Simulation summary

Q: What does hybrid DFT (HSE06) give for MnLa2BaN5 (space group I4/mcm, #140)?
A: The computed smallest direct band-gap energy Eg,dir is 0.25 eV.